DFT results

* diffusion of the pair of substitutional Sn and a vacancy on Si sites in bulk fluorite NiSi2: r2SCAN meta-GGA (remark: not checked against measurements) migration barrier 1.49 eV
* cubic Al (Fm3̄m, no. 225), vacancy-assisted Li migration, on Al's site, paired with a vacancy of Al: r2SCAN meta-GGA (remark: not checked against measurements) migration barrier (in all three dimensions) 0.80 eV, top of the highest hop in which the guest moves (above the lowest guest-vacancy pair) 0.55 eV, solute-vacancy binding energy (positive if they attract) 0.00 eV
* orthorhombic Si₂Ti (Cmcm, no. 63), interstitial Ru diffusion, axes a < c < b: r2SCAN meta-GGA (remark: not checked against measurements) migration barrier (along [100]) 3.34 eV, upper bound on the migration barrier (within the (010) plane) 3.49 eV, upper bound on the migration barrier (in all three dimensions) 4.71 eV, solution energy at the highest saddle (against bulk Ru) 4.13 eV
* Ti3SiC2 (P63/mmc), Ca migration by the vacancy mechanism, on Si's site, paired with a vacancy of Si: r2SCAN meta-GGA (remark: not checked against measurements; activation energies built on it missed their lab check) migration barrier (within the (001) plane) 0.87 eV, top of the highest hop in which the guest moves (above the lowest guest-vacancy pair) 0.85 eV